crystal, space group, case, method, remark, result
Rb₂LiCdF₆, No. 225, +0.5% biaxial strain in the (001) plane, optB88-vdW, -, N(E) within ~0.2 eV of EF 0.871 states/eV per atom; E_strain 0.272 meV/atom; average in-plane stress (tensile positive) 0.401 GPa
Ir₇Sn, No. 225, -, r²SCAN, -, N(E) within ~0.2 eV of EF 0.724 states/eV per atom
CeNi, No. 63, +0.5% uniaxial strain along [010], PBEsol+SOC, -, N(E) within ~0.2 eV of EF 2.707 states/eV per atom; mean Fermi velocity ⟨vF⟩ 1.199 10⁵ m/s
hexagonal WC, -, +2.4% uniaxial strain along [1-100], GGA-PBEsol, -, N(E) within ~0.2 eV of EF 0.152 states/eV per atom; mean Fermi velocity ⟨vF⟩ 5.268 10⁵ m/s; E_strain 10.76 meV/atom; σ_uniaxial (tensile > 0) 14.57 GPa
PtAgIr₆, No. 123, -, optB88-vdW, -, N(E) within ~0.2 eV of EF 1.611 states/eV per atom
Zr4CrAlN2, P-6m2, -, PBEsol+SOC, doubtful, N(E) within ~0.2 eV of EF 1.231 states/eV per atom
Hf₃NiRh₂, No. 123, -, MGGAC, -, N(E) within ~0.2 eV of EF 0.889 states/eV per atom
VHf2TaSi4, Pmmm, at 12 GPa, GGA-PBEsol, -, N(E) within ~0.2 eV of EF 0.468 states/eV per atom
Ta₅MoCo₄, No. 123, -, GGA-PBEsol, -, N(E) within ~0.2 eV of EF 1.071 states/eV per atom
A15 Ti3Ir, Pm-3n, +2.25% uniaxial strain along [110], revTPSS, "doubtful: the cells may differ in a second way, such as a distortion that only some of them made, so their differences needn't come from the stated change", N(E) within ~0.2 eV of EF 1.200 states/eV per atom
MgRuCo2C, P4/mmm, -1.5% biaxial strain in the (001) plane, r²SCAN, -, N(E) within ~0.2 eV of EF 0.581 states/eV per atom; spin polarization ratio near the Fermi energy -76.67 %; largest atomic spin magnetic moment 1.154 Bohr magnetons
Mn₂B, No. 140, "+3% uniaxial strain along [100], other dimensions held", AM05, -, N(E) within ~0.2 eV of EF 0.823 states/eV per atom